Simulation summary

At the DFT-PBEsol level, Sc₂SnO₅ [#63] shows a unit-cell edge length a of 3.924 angstrom, a lattice constant b of 10.41 angstrom, a c-axis lattice parameter of 10.43 angstrom, a density ρ of 4.502 g cm⁻³, an avg. NN distance r_NN of 2.027 angstrom and a minimum atomic pair distance r_min of 1.995 angstrom. According to DFT (LDA), Ti substituting for Na (next to 4 Al, 4 Ge, 4 Na and 1 Si) in Na2Al2SiGe [P4mm] (1 in 8) has a near-Fermi-level density of states (DOS, window half-width ≈ 0.4 eV) of 0.308 states/eV per atom, a spin polarization P close to the Fermi level of 11.43 %, a net spin magnetisation per cell of 1.491 μB and a largest local magnetic moment (spin contribution) of 1.081 μB. At the PET-OMAD-S (machine-learned potential) level, a neutral N vacancy (next to 5 Nb and 1 Ta) in TaNb3N4 [Pmm2] (32-atom cell, from the pure elements) shows a formation enthalpy of 2.28 eV. According to EAM (force field), FeCo₂Ni₃ [#99] has a lowest q = 0 optical phonon frequency ν_opt (minus sign if imaginary) of 106.9 1/cm. At the DFT-PBE level, O substituting for N (next to 2 B) in a sheet of AlBN2 (1 in 16) shows a vacuum work function of 2.30 eV. According to DFT-PBE, ordered Hf₀.₇₅Zr₀.₂₅O₂(010) [#71] (slab thickness = 6.9 Å) has an ionisation energy of 7.39 eV. At the DFT (r2SCAN) level, As substituting for Si (next to 2 Si and 4 Ti) in ordered Hf₀.₂₅Ti₀.₇₅Si₂ [#5] (on 1 of 24 sublattice sites) shows a near-Fermi-level density of states (DOS, window half-width ≈ 0.4 eV) of 0.303 states/eV per atom. According to r²SCAN+D3(BJ), N substituting for O (next to 1 Ta) in Ba₂ScTaO₆ [#123] (on 1 of 24 sublattice sites) has a net spin magnetisation per cell of 1 μB and a largest local magnetic moment (spin contribution) of 0.518 μB. At the DFT-PBEsol level, ordered Hf₀.₅Ti₀.₅Si₂(001) [#12] (slab thickness = 19.2 Å) shows a near-Fermi-level density of states (DOS, window half-width ≈ 0.2 eV) of 0.283 states/eV per atom. According to RPBE, anyuiite (AuPb₂) has a near-Fermi-level density of states (DOS, window half-width ≈ 0.4 eV) of 0.402 states/eV per atom. At the DFT (r2SCAN) level, a two-dimensional structure of ZnPbCl₆ shows a calculated electronic band gap of 2.12 eV. According to DFT (LDA), a neutral interstitial F atom in GaSe [#187] (32-atom simulation cell) (remark: doubtful) has a net spin magnetisation per cell of 0.000 μB and a largest local magnetic moment (spin contribution) of 0.000 μB.